First-principles data

## cubic diamond (C), substitutional Te, charge +1, 1 unpaired electron, no free-carrier scattering
PBEsol (partly with r2SCAN force constants) + T-matrix and Boltzmann transport results
remark: the same calculation in r2SCAN missed its lab check on dopants that give free carriers; leaves out scattering by the defect's spin or reorientation; from a small supercell, whose images affect the defect strongly
defect concentration giving Δκ_L/κ_L,0 = −10% at 300 K: 7e+17 cm⁻³
defect concentration giving Δκ_L/κ_L,0 = −50% at 300 K: 1.1e+19 cm⁻³

## gas-phase reaction [Ba(OMe)2]2 → 2 Ba(OMe)2
a collision-limit estimate on r2SCAN-D4//PBE0-D3(BJ) results
remark: not checked against measurements
maximum possible log10 k∞ at 200 °C, k∞ in s⁻¹: -2.4
maximum possible log10 k∞ at 300 °C, k∞ in s⁻¹: 1.4
maximum possible log10 k∞ at 400 °C, k∞ in s⁻¹: 4.0

## amorphous In-Ga-O with In:Ga = 1:5, Ga atom (bonded to 4 O; 2.86 Å from the defect) at interstitial H (charge +1; as a hydroxyl; nearest metals Ga at 2.3 Å, In at 2.4 Å, Ga at 2.5 Å, In at 2.7 Å and Ga at 2.8 Å)
LAK on r2SCAN geometries results
remark: such values missed their lab check; a learned potential made the glass
quadrupole interaction constant C_Q of the ⁷¹Ga nucleus: -16.7 MHz

## the product complex of the gas-phase silylation Ir(acac)3 + SiH4 → Ir(SiH3)(acac)2 + Hacac, singlet; Hacac: acetylacetone (enol), acac: acetylacetonate
ωB97M-V//ωB97X-D3(BJ) results
remark: not checked against measurements
H − H(separated reactants) at 298 K: -17.0 kJ mol⁻¹

## α-cristobalite SiO2(101) with 4.9 single silanols per nm², band of the C-C stretch of CH3 bonded to C (mixed with the torsion of OH bonded to Si; the lower in wavenumber of 2 such; one mode per cell) at the reacting site after the step O-HfCl3* + tBuOH → O-HfCl2(OtBu)* + HCl (earlier: HfCl4 binds at O-H and loses Cl as HCl), 1.6 nm² cell
PBEsol results
remark: not checked against measurements; the product may have lower forms; rough, from few k-points
I_IR per cell (in-plane, x + y): 30 km/mol

## hydroxylated wurtzite ZnO(0001) surface with 5.6 OH per nm² in bridge sites, Cl atom (bonded to Zn of the surface) of reacted AlCl3 (split into AlCl2 (on O and Zn) and Cl (on Zn)), coverage 0.92 per nm²
PBEsol ΔSCF on r2SCAN+rVV10 geometries results
remark: not checked against measurements; the slab has an unscreened polarization field; other products may be lower
Cl 2p3/2 BE shift (reference: Cl attached to Al in AlCl₃ vapor): -4.85 eV

## a-In–Ga–Zn–O with cation ratio In:Ga:Zn = 2:3:1, Ga atom (bonded to 4 O; 2.68 Å from the defect) at interstitial H (charge -1; as a hydroxyl; nearest metals Zn at 2.3 Å, Zn at 2.4 Å, In at 2.6 Å, Ga at 2.6 Å and Ga at 2.7 Å)
HSE06 on r2SCAN geometries results
remark: such values missed their lab check; a learned potential made the glass; metals trap two of the electrons, and in HSE06 such forms are almost never as stable as charge +1; includes a lasting rearrangement of the glass
quadrupole interaction constant C_Q of the ⁷¹Ga nucleus: 8.9 MHz

## bare (010) β-Ga₂O₃, surface Ga atom (bonded to 4 O, and to Cl of the adsorbate; 0.3 Å below the adsorbate-free surface's top heavy atom) beside intact adsorbed MoO2Cl2, coverage 0.73 per nm²
HSE06 ΔSCF on r2SCAN+rVV10 geometries results
remark: its lab check passed, but had no case like this; the surface is metastable, as it has a lower form; at best metastable, as a reacted form is lower
Ga 2p3/2 relative binding energy (substrate line set to zero): -0.01 eV

## bilayer of boron phosphide on MoSSe (Se-Mo-S from the bottom) sliding from AbA Ba to AbA Cb stacking, sites lettered from the bottom, anions in capitals, strained to a common lattice
LDA results
remark: not checked against measurements; the LDA lacks long-range dispersion
interlayer binding energy (in AbA Cb stacking): 14.05 meV/Å²

## subsurface interstitial N under the Si-terminated TaSi2(10-12) surface, the most weakly bound atom of an adsorbed layer of 9.8 N atoms/nm² (10 per cell), with the others left on the surface, most stable site up to 2.15 Å deep
RPBE on rescaled rev-vdW-DF2 geometries results
remark: the same calculation in rev-vdW-DF2 missed its lab check on pure metals; the layer reconstructs the surface, and other reconstructions may be lower; metastable, as a structure with a displaced host atom lies lower
energy relative to adsorbed N: 0.09 eV

## reaction Ti(N(CH3)2)3Cp(g) + 2 SiH3N(CH3)2(g) → TiSi2(s) + CpH(g) + 3 HN(CH3)2(g) + 2 CH3NCH2(g) + 2 H2(g)
rev-vdW-DF2 results
remark: this method missed its lab check, putting depositions too far uphill
reaction energy without zero-point or thermal corrections: 3.20 eV
free energy change of the reaction at 200 °C, 1 bar of each gas: -0.26 eV
free energy change of the reaction at 300 °C, 1 bar of each gas: -0.95 eV
free energy change of the reaction at 400 °C, 1 bar of each gas: -1.63 eV

## zinc-blende SiGe, Au-for-Si substitution, an ordered alloy, charge 0, spin 1/2, about Cs symmetry, nucleus: Si with 4 Ge at 2.38 to 2.41 Å, 2.38 Å from the atom with the most spin, mean of 2 alike
r2SCAN on HSE06 geometries results
remark: not the lowest state that a search found; the ground state is unsure; sensitive to the k-mesh; the isotropic part lacks core polarization
isotropic ²⁹Si hyperfine parameter A_iso: -16.1 MHz
A_dip(²⁹Si) (A∥ = A_iso + 2A_dip): -4.07 MHz

## hexagonal La₂O₃, pair made of a Ge-for-La substitution and a Si-for-La substitution, charge -1, spin 1/2, about C1 symmetry, nucleus: O with 3 La at 2.24 to 2.32 Å, 3.15 Å from the atom with the most spin
HSE06 results
remark: this charge is never the stable one
isotropic ¹⁷O hyperfine constant A_iso: -12.5 MHz
anisotropic ¹⁷O hyperfine coupling constant b (A∥ = a + 2b): -2.22 MHz
electric quadrupole interaction constant eQV_zz/h of O-17: 1.04 MHz
asymmetry parameter of the electric-field-gradient (EFG) tensor: 0.60
site spin magnetisation (Voronoi-cell integration): 0.025 electrons
s-orbital spin population in the atom's PAW sphere: 0.001 electrons

## unpassivated monoclinic WO₃(001) surface, reaction N2H4 → NHNH2* + H* (dissociative adsorption), 1.08 nm² cell
RPBE//r2SCAN+rVV10 results
remark: not checked against measurements; charge probably enters the slab's conduction band, so it's sensitive to the k-mesh and method
E_rxn (product vs. separated reactants): 0.47 eV

## amorphous InGaZnO₄ cooled from the melt at 3 K/ps, O atom (neighbours Ga at 1.81 Å (which has 4 O), In at 2.13 Å (6 O), In at 2.20 Å (5 O), In at 2.63 Å (5 O); 2.5 Å from the defect) at an O vacancy (charge 0; the missing O was bonded to 2 In and 1 Ga; nearest metals Ga at 1.5 Å, In at 1.8 Å, In at 2.4 Å, Zn at 3.2 Å and Zn at 3.2 Å)
LAK with a full core hole on r2SCAN geometries results
remark: such values missed their lab check; a learned potential made the glass
O K-edge XANES onset shift (same atom, with defect minus without): -0.19 eV
O K-edge XAS centroid shift vs. the same atom in the defect-free structure: -0.12 eV

## reaction (EtCp)* → cyclo[C(CH2CH2)CHCHCHCH]* + H* on Al/Ru-terminated RuAl(110)
harmonic transition-state theory on r2SCAN+rVV10//rev-vdW-DF2 results
remark: the same calculation in rev-vdW-DF2 missed its lab check on barriers; the slab's lower magnetic state isn't used
log10 k_fwd (s⁻¹) at 200 °C: 8.7
log10 k_fwd (s⁻¹) at 300 °C: 9.4
log10 k_fwd (s⁻¹) at 400 °C: 9.8
log₁₀(k_−1/s⁻¹), reverse step, per site with θ = 1 for each reacting adsorbate, T = 300 °C: 5.2